Computed values

compound, symmetry, system, functional, result, expt.
wurtzite magnesium oxide, -, under 1.5 GPa pressure, WC, computed smallest valence-to-conduction band gap at the same k-point 3.349 eV, "MgO (rock-salt, Fm-3m) at ambient pressure: band gap = 8.0 eV (approximate value)"
monoclinic ordered In₀.₂₅Ga₀.₂₅Al₀.₅N, #6, -, HSEsol, computed band gap 2.85 eV, -
orthorhombic ZrNb₃Si₂Ge₂, #25, -1.6% biaxial strain parallel to (001), PBEsol, distance from niobium to the furthest atom in its first coordination sphere 3.362 Å; strain perpendicular to the (001) plane 2.011 %, -
orthorhombic Ag₇In₅, #44, uniaxially strained by +1.6% along [100], PBEsol, mean atomic volume 19.2 Å³/atom, -
Pb2SSe, R-3m, -0.5% uniaxial strain along [1-100], PBE, lattice constant a 4.306 Å; c lattice constant 21.21 Å; density 7.658 g/cm^3; average nearest-neighbor distance ⟨dNN⟩ 3.032 Å; d_min(Pb–first shell) 3.012 Å; distance from lead to the furthest atom in its first coordination sphere 3.094 Å, -
trigonal ordered In₀.₂₅Ga₀.₇₅N, #156, "under uniaxial strain of -3% in the [0001] direction, other dimensions fixed", PBE+D3(BJ), reciprocal of the direction-averaged inverse hole effective mass 0.472 m₀, -
tetragonal Cs₂CuInBr₆, #139, -, MACE-MPA-0 (machine-learned potential), softest optical mode frequency at q = 0 (negative if unstable) -30.04 1/cm, -
cubic ordered W₀.₅Mo₀.₅O₃, #225, -1.2% biaxial strain parallel to (001), PBE, strain energy 6.205 meV/atom; direction-averaged in-plane stress σip (positive for tension) -7.632 GPa, -